orthorhombic CrGa5Ru6 (space group Immm); DFT (r2SCAN); mean net atomic charge of Cr from Bader analysis 0.96 e; mean net atomic charge of Ru from Bader analysis -0.58 e; mean net atomic charge of Ga from Bader analysis 0.51 e
orthorhombic GeLaRh2 (space group Cmcm); DFT (r2SCAN); plasma energy 3.02 eV; rms band velocity at the Fermi level 4.06 ×10⁵ m/s; electrical resistivity times electron MFP 23.1 ×10⁻¹⁶ Ω m²; lowest free-carrier plasma energy 2.43 eV; largest principal value of ωp 3.30 eV; ρ0λ along the best axis 19.7 ×10⁻¹⁶ Ω m²
tetragonal NiTi2V (space group P4/mmm); DFT (r2SCAN); avg. spin mag. moment per V (own + induced) 0.89 μB
Rb2CoS2 (space group Ibam); r²SCAN+rVV10; mean net atomic charge of Rb from Bader analysis 0.79 e; mean net atomic charge of Co from Bader analysis 0.84 e; mean net atomic charge of S from Bader analysis -1.21 e
ZrInAl2 (space group P4/mmm); DFT (r2SCAN); volume per atom 18.8 Å³/atom
monoclinic Cl3LiV (space group C2/m); r²SCAN+U; magnetization M 0.00 Bohr magnetons per atom
monoclinic O5SiSrV (space group C2/c); r²SCAN+U; effective mass of electrons 2.10 m0
Y2Ru3Ir (space group P63/mmc); DFT (r2SCAN); ε2 at 0.5 eV excluding the intraband (Drude) term 43; ε2 at 0.75 eV excluding the intraband (Drude) term 41; ε2 at 1 eV excluding the intraband (Drude) term 53; ε2 at 1.25 eV excluding the intraband (Drude) term 42; ε2 at 1.5 eV excluding the intraband (Drude) term 47; ε2 at 2 eV excluding the intraband (Drude) term 34